Computed values

Formula & Case & Method & Remark & Result \\
\hline
amorphous In-Ga-Zn oxide (In:Ga:Zn = 5:1:3) & O atom (bonded to 2 In, 1 Ga and 1 Zn; 2.94 Å from the defect) at an O vacancy holding one H (charge +1; as H on metal; the missing O was bonded to 1 Ga and 2 Zn; nearest metals Ga at 1.8 Å, Zn at 2.0 Å, Zn at 2.3 Å, Zn at 2.9 Å and Zn at 3.2 Å) & HSE06 on r²SCAN geometries & such values missed their lab check; a learned potential made the glass & quadrupole coupling C_Q of ¹⁷O 2.15 MHz \\
melt-quenched amorphous InGaZnO$_4$ (quench rate 270 K/ps) & O atom (bonded to 1 In and 2 Ga; 3.40 Å from the defect) at an O vacancy holding one H (charge -1; as H on metal; the missing O was bonded to 1 In, 1 Ga and 2 Zn; nearest metals Ga at 1.9 Å, Zn at 2.1 Å, In at 2.3 Å, Ga at 2.4 Å and Zn at 2.5 Å) & LAK on r²SCAN geometries & such values missed their lab check; a learned potential made the glass; metals trap two of the electrons, and in HSE06 such forms are almost never as stable as charge +1 & quadrupole coupling C_Q of ¹⁷O 4.30 MHz \\
amorphous mixed oxide of indium, gallium and zinc in the atomic proportions 2:1:1 & O atom (bonded to 3 In and 1 Zn; 3.06 Å from the defect) at interstitial H (charge -1; as a hydroxyl; nearest metals In at 2.5 Å, In at 2.7 Å, Zn at 2.8 Å, Zn at 2.8 Å and In at 2.9 Å) & LAK on r²SCAN geometries & such values missed their lab check; a learned potential made the glass; the structure isn't a minimum in HSE06; metals trap two of the electrons, and in HSE06 such forms are almost never as stable as charge +1; includes a lasting rearrangement of the glass; the sign means little, as η is near 1 & quadrupole coupling C_Q of ¹⁷O 2.79 MHz \\
amorphous mixed oxide of indium, gallium and zinc in the atomic proportions 3:1:2 & O atom (bonded to 3 In and 1 Zn; 3.55 Å from the defect) at interstitial H (charge -1; as a hydroxyl; nearest metals Zn at 2.5 Å, Ga at 2.9 Å, In at 2.9 Å, Ga at 2.9 Å and In at 3.0 Å) & DFT (r2SCAN) & such values missed their lab check; a learned potential made the glass; it may ionize in a larger cell; metals trap two of the electrons, and in HSE06 such forms are almost never as stable as charge +1 & quadrupole coupling C_Q of ¹⁷O 1.99 MHz; field-gradient asymmetry η 0.62 \\
amorphous In-Zn oxide (In:Zn = 5:1) & O atom (bonded to 3 In and 1 Zn; 3.06 Å from the defect) at an O vacancy (charge +2; the missing O was bonded to 4 In; nearest metals In at 2.1 Å, In at 2.2 Å, In at 2.3 Å, In at 2.3 Å and In at 3.4 Å) & DFT (r2SCAN) & such values missed their lab check; a learned potential made the glass; includes a lasting rearrangement of the glass; the sign means little, as η is near 1 & quadrupole coupling C_Q of ¹⁷O -2.59 MHz; field-gradient asymmetry η 0.96 \\
amorphous mixed oxide of indium, gallium and zinc in the atomic proportions 2:1:3 & O atom (bonded to 2 In and 1 Ga; to 1 In, 1 Ga and 1 Zn without the defect; 1.53 Å from the defect) at interstitial H (charge -1; as a hydroxyl; nearest metals Zn at 2.4 Å, Ga at 2.5 Å, In at 2.7 Å, In at 2.7 Å and In at 2.7 Å) & LAK on r²SCAN geometries & such values missed their lab check; a learned potential made the glass; metals trap two of the electrons, and in HSE06 such forms are almost never as stable as charge +1; includes a lasting rearrangement of the glass & quadrupole coupling C_Q of ¹⁷O 3.57 MHz \\
amorphous mixed oxide of indium, gallium and zinc in the atomic proportions 1:1:4 & O atom (bonded to 1 In, 1 Ga and 2 Zn at 1.84 to 2.24 Å), quenched structure 1, no defects & LAK on r²SCAN geometries & such values missed their lab check; a learned potential made the glass & quadrupole coupling C_Q of ¹⁷O -1.72 MHz \\
amorphous oxide of In and Zn in the atomic ratio 1:3 & O atom (neighbours Zn at 1.88 Å (which has 3 O), Zn at 1.94 Å (3 O), Zn at 1.94 Å (4 O), Zn at 2.07 Å (5 O); 2.75 Å from the defect) at an O vacancy holding one H (charge +1; as H on metal; the missing O was bonded to 2 In and 1 Zn; nearest metals Zn at 1.8 Å, In at 2.1 Å, Zn at 2.7 Å, In at 2.7 Å and Zn at 2.9 Å) & DFT (r2SCAN) & such values missed their lab check; a learned potential made the glass; includes a lasting rearrangement of the glass & quadrupole coupling C_Q of ¹⁷O 3.14 MHz; field-gradient asymmetry η 0.48 \\
amorphous mixed oxide of indium, gallium and zinc in the atomic proportions 10:1:1 & O atom (bonded to 3 In; to 3 In and 1 Zn without the defect; 3.06 Å from the defect) at interstitial H (charge +1; as a hydroxyl; nearest metals In at 2.6 Å, In at 2.6 Å, In at 3.0 Å, In at 3.1 Å and In at 3.2 Å) & DFT (r2SCAN) & such values missed their lab check; a learned potential made the glass; includes a lasting rearrangement of the glass & quadrupole coupling C_Q of ¹⁷O 2.85 MHz; field-gradient asymmetry η 0.30 \\
amorphous oxide of In and Ga in the atomic ratio 1:1 & O atom (of a hydroxyl; neighbours Ga at 2.04 Å (which has 5 O), In at 2.09 Å (6 O); H at 0.982 Å; 0.98 Å from the defect) at interstitial H (charge +1; as a hydroxyl; nearest metals In at 2.7 Å, Ga at 2.7 Å, In at 2.7 Å, Ga at 2.8 Å and In at 2.9 Å) & LAK on r²SCAN geometries & such values missed their lab check; a learned potential made the glass; includes a lasting rearrangement of the glass & quadrupole coupling C_Q of ¹⁷O -5.66 MHz; field-gradient asymmetry η 0.74 \\
amorphous In$_2$O$_3$ (a-In$_2$O$_3$) & O atom (bonded to 3 In; 3.21 Å from the defect) at an O vacancy (charge +2; the missing O was bonded to 4 In; nearest metals In at 2.2 Å, In at 2.5 Å, In at 2.9 Å, In at 3.0 Å and In at 3.6 Å) & HSE06 on r²SCAN geometries & such values missed their lab check; a learned potential made the glass; the sign means little, as η is near 1 & quadrupole coupling C_Q of ¹⁷O 5.45 MHz \\
amorphous oxide of In and Ga in the atomic ratio 1:2 & O atom (bonded to 1 In and 2 Ga; 2.91 Å from the defect) at an O vacancy holding two H (charge +2; as one H on metal and a hydroxyl; the missing O was bonded to 4 Ga; nearest metals Ga at 1.8 Å, Ga at 2.0 Å, Ga at 2.2 Å, Ga at 2.2 Å and Ga at 3.3 Å) & DFT (r2SCAN) & such values missed their lab check; a learned potential made the glass & quadrupole coupling C_Q of ¹⁷O 5.51 MHz; field-gradient asymmetry η 0.44 \\